r2SCAN run on Al5InAs3Sb3 in No. 156, sulfur substitutional on antimony (S_Sb) (site 3 of 3), site fraction 1/9 finished: substitution energy E_sub = -0.3 eV
LDA run on In4P2AsSb in No. 8, selenium substitutional on arsenic (Se_As) (site 2 of 2), site fraction 1/4 (remark: doubtful: it includes the strain energy of another functional's geometry) finished: substitution energy E_sub = -0.1 eV
LDA run on Zr3GeO8 in No. 121, sodium substitutional on zirconium (Na_Zr) (8-fold site), site fraction 1/6 (remark: doubtful: it includes the strain energy of another functional's geometry) finished: substitution energy E_sub = 12.4 eV
LDA run on VWCr2 in P4/mmm, Mo substituting for W, 1 in 8 (remark: doubtful: it includes the strain energy of another functional's geometry) finished: substitution energy E_sub = 0.1 eV
LDA run on ordered MoSe1.5Te0.5 in No. 156, iron substitutional on molybdenum (Fe_Mo) (next to 3 Se and 3 Te), site fraction 1/8 (remark: doubtful: it includes the strain energy of another functional's geometry) finished: substitution energy E_sub = 1.8 eV
HSE06 run on PbClBr in No. 62, indium substitutional on lead (In_Pb), site fraction 1/8 finished: substitution energy E_sub = 1.2 eV
r2SCAN+SOC run on CuSc4C2Sb in No. 187, gallium substitutional on antimony (Ga_Sb), site fraction 1/4 (remark: doubtful: it includes the strain energy of another functional's geometry) finished: substitution energy E_sub = 0.3 eV
PBEsol run on In4Al3Sb7 in Cm, Bi substituting for Sb (site 5 of 7), 1 in 21 finished: substitution energy E_sub = 0.4 eV
PBEsol run on mercury sulfide in No. 136, indium substitutional on mercury (In_Hg), site fraction 1/16 (remark: doubtful) finished: substitution energy E_sub = -0.6 eV
optPBE-vdW run on Hf-Rh-Al compound HfRhAl in No. 62, tin substitutional on aluminum (Sn_Al), site fraction 1/8 (remark: doubtful: it includes the strain energy of another functional's geometry) finished: substitution energy E_sub = 1.0 eV
PET-OMat-S (machine-learned potential) run on Sc2NbSi2 (scandium niobium silicide) in No. 127, zirconium substitutional on niobium (Zr_Nb), site fraction 1/6 finished: substitution energy E_sub = -0.1 eV
MACE-MPA-0 (machine-learned potential) run on Ba-Pd-Ag-Ga compound BaPdAg2Ga4 in No. 166, lithium substitutional on palladium (Li_Pd), site fraction 1/4 finished: substitution energy E_sub = 0.5 eV
r2SCAN run on ordered CaMg0.5Zn1.5 in No. 194, silver substitutional on magnesium (Ag_Mg), site fraction 1/6 finished: substitution energy E_sub = -0.3 eV
HSE06 run on Au3Cu in Pm-3m, Cr substituting for Au, 1 in 24 finished: substitution energy E_sub = -0.2 eV
HSE06 run on Pd7MgSb2As2 in No. 12, lead substitutional on arsenic (Pb_As), site fraction 1/8 (remark: doubtful) finished: substitution energy E_sub = 0.8 eV
r2SCAN run on Sr2Pd3AlSi4 (strontium palladium aluminum silicide) in No. 21, platinum substitutional on palladium (Pt_Pd) (5-fold site), site fraction 1/9 finished: substitution energy E_sub = -0.8 eV
rev-vdW-DF2 run on Ba5Bi2O2 (barium bismuth oxide) in No. 123, arsenic substitutional on bismuth (As_Bi) (12-fold site), site fraction 1/8 (remark: doubtful: it includes the strain energy of another functional's geometry) finished: substitution energy E_sub = 0.2 eV
HSE06 run on Ru2YCP in No. 15, strontium substitutional on yttrium (Sr_Y), site fraction 1/6 finished: substitution energy E_sub = 1.9 eV
BLYP run on Cs2Tl3Br5 (cesium thallium bromide) in No. 12, lead substitutional on thallium (Pb_Tl) (6-fold site), site fraction 1/9 (remark: doubtful: it includes the strain energy of another functional's geometry) finished: substitution energy E_sub = 1.9 eV
vdW-DF2 run on AuTlSb (gold thallium antimonide) in No. 33, indium substitutional on thallium (In_Tl) (site 2 of 2), site fraction 1/8 finished: substitution energy E_sub = -0.1 eV
PET-OMat-S (machine-learned potential) run on vysotskite (PdS) in P42/m, Cd substituting for Pd (site 2 of 3), 1 in 16 finished: substitution energy E_sub = 0.1 eV
SevenNet-l3i5 (machine-learned potential) run on NaLiY2F8 (sodium lithium yttrium fluoride) in No. 63, oxygen substitutional on fluorine (O_F) (next to 1 Na and 2 Y), site fraction 1/16 finished: substitution energy E_sub = 4.2 eV
r2SCAN run on Cd3Mg2STe4 in No. 8, antimony substitutional on magnesium (Sb_Mg), site fraction 1/6 finished: substitution energy E_sub = 3.6 eV
PBEsol run on Si2CGe in No. 25, tin substitutional on silicon (Sn_Si) (site 6 of 6), site fraction 1/24 finished: substitution energy E_sub = 1.2 eV